Calculated properties

| formula | symmetry | method | enthalpy of formation [eV per atom] |
|---|---|---|---|
| Ca5Ge2Pb | I4/mcm | r2SCAN+rVV10 | -0.8 |